Simulation summary

1. barium indium gallium germanide (BaIn$_2$GaGe) (Imm2): r²SCAN mean Bader charge on barium atoms 1.27 e, mean Bader charge on indium atoms -0.15 e, mean Bader charge on gallium atoms -0.24 e, mean Bader charge on germanium atoms -0.73 e
2. C$_5$H$_{13}$N$_3$O$_3$ (P-1): r²SCAN+rVV10 effective mass of holes at an angle of 14° to [110] 14 m_0, effective mass of holes at an angle of 16° to [1−10] 36 m_0
3. V$_4$AlC$_2$As (P-6m2): r²SCAN formation energy -0.58 eV per atom
4. Mg$_3$ZnGa$_3$ intermetallic (C2/m): r²SCAN bulk elastic modulus 59 GPa
5. Co$_8$Rh intermetallic (I4/mmm): r²SCAN modulus of rigidity (G) 103 GPa, E 265 GPa, Poisson's ratio (μ) 0.29, ρ 9.39 g cm⁻³, modulus of hydrostatic compression 210 GPa, universal anisotropy factor A$_U$ 1.3
6. Sr2Pd2ZnAl (Ibam): r²SCAN interband ε$_2$ at 3 eV 6.3, interband ε$_2$ at 5 eV 2.9
7. yttrium iron rhodium boride (Y$_2$Fe$_2$Rh$_3$B$_4$) (Fmmm): r²SCAN per-atom electron population of the occupied B(2p) states 2.5, centroid of the occupied B 2p PDOS (E$_F$ = 0) -4.06 eV
8. Li3SmSb2 (P-3m1): r²SCAN interband ε$_2$ at 0.5 eV 0.11, interband ε$_2$ at 0.75 eV 0.02, interband ε$_2$ at 1 eV 0.82, interband ε$_2$ at 1.25 eV 8.1, interband ε$_2$ at 1.5 eV 10, interband ε$_2$ at 2 eV 14
9. Sc$_4$RhAu$_3$ intermetallic (Pmmm): r²SCAN wavelength at the reflectance minimum 470 nm, reflectivity at the dip 27 %
10. alpha-K$_2$CO$_3$: r²SCAN shifted to the HSE06 gap long-wavelength refractive index 1.51, electronic dielectric constant 2.29, real part of the complex refractive index at 589 nm 1.52, long-wavelength refractive-index anisotropy 0.107, birefringence at 589 nm 0.113, constringence 66; vs lab value: K2CO3 (monoclinic): refractive index 1.531 (at 589 nm, single value listed)
11. TiRhPdSn intermetallic (I-4m2): r²SCAN ρλ along the worst axis 73.1 ×10⁻¹⁶ Ω m², spin polarisation of the current 5 %
12. Tb$_3$Tl$_5$ intermetallic (Cmcm): r²SCAN interband ε$_2$ at 0.5 eV 76, interband ε$_2$ at 0.75 eV 50, interband ε$_2$ at 1 eV 44, interband ε$_2$ at 1.25 eV 34, interband ε$_2$ at 1.5 eV 29, interband ε$_2$ at 2 eV 21
13. titanium tantalum aluminum carbide (TiTaAlC) (P-3m1): r²SCAN titanium electric field gradient (V$_{zz}$) 2.84 ×10²¹ V/m², EFG asymmetry parameter η at the Ti site 0.00, Ti NQCC (absolute value) 17.0 MHz, highest Ti NQR frequency 3.63 MHz, tantalum electric field gradient (V$_{zz}$) 9.05 ×10²¹ V/m², EFG asymmetry parameter η at the Ta site 0.00
14. PrCuIn (P-62m): r²SCAN volume-normalised absorption cross-section of a small spherical particle in water over 400–700 nm 14 μm²/μm³, volume-normalised absorption cross-section of a small spherical particle in water over 700–1350 nm 5.2 μm²/μm³
15. Sr2LaRuO6 (P21/c): HSE06 calculated smallest valence-to-conduction band separation at the same k-point 2.71 eV
16. C$_{15}$H$_{15}$N$_3$O$_2$S (P-1): r²SCAN+rVV10 density of states effective mass for electrons 7.4 m_0, conduction band effective density of states N$_c$ at room temperature 5e+20 cm⁻³, spacing of the two lowest CBs 0.00 eV, hole effective mass 3.3 m_0, m$_{dh}$* 3.8 m_0, effective density of states at the valence band edge at room temperature 1.8e+20 cm⁻³
17. Ni$_3$Cu intermetallic (Pnma): r²SCAN Bader volume averaged over Ni sites 10.8 Å^3, Bader volume averaged over Cu sites 10.6 Å^3
18. barium platinum gold germanide (Ba$_2$Pt$_3$AuGe$_4$) (P-4m2): r²SCAN ħω_p (intraband, unscreened) 4.38 eV, smallest principal Drude plasma energy ħω_p 3.09 eV, lowest volume plasmon energy E$_p$ 12.53 eV, localized surface plasmon resonance quality factor −ε$_1$/ε$_2$ at 633 nm 0.51, solar-weighted absorptance of an optically thick sample 39 %, light transmittance τ$_v$ of a 10 nm layer 34 %
19. TiPd$_6$Au intermetallic (P4/mmm): r²SCAN interband ε$_2$ at 0.5 eV 59, interband ε$_2$ at 0.75 eV 60, interband ε$_2$ at 1 eV 38, interband ε$_2$ at 1.25 eV 30, interband ε$_2$ at 1.5 eV 37, interband ε$_2$ at 2 eV 40
20. C$_2$H$_8$N$_6$NiS$_2$ (P2$_1$/c): r²SCAN+rVV10 density of states effective mass for electrons 6.2 m_0, conduction band effective density of states N$_c$ at room temperature 3.8e+20 cm⁻³, spacing of the two lowest CBs 0.00 eV, hole effective mass 7.7 m_0, m$_{dh}$* 14 m_0, effective density of states at the valence band edge at room temperature 1.3e+21 cm⁻³
21. scandium palladium phosphide (ScPdP) (Pnma): r²SCAN per-atom electron population of the occupied Sc(3d) states 1.9, centroid of the occupied Sc 3d PDOS (E$_F$ = 0) -2.96 eV, per-atom electron population of the occupied Pd(4d) states 9.3, centroid of the occupied Pd 4d PDOS (E$_F$ = 0) -4.02 eV, per-atom electron population of the occupied P(3p) states 4.0, centroid of the occupied P 3p PDOS (E$_F$ = 0) -4.34 eV
22. Ti$_2$TaIr intermetallic (P4$_2$/mmc): r²SCAN cell volume per atom 16.1 Å3/atom
23. yttrium rhodium germanide (Y$_2$Rh$_3$Ge$_5$) (Ibam): r²SCAN formation energy -0.84 eV per atom
24. CaSc5S6 (C2/m): r²SCAN elastic constant C$_{46}$ 27.6 GPa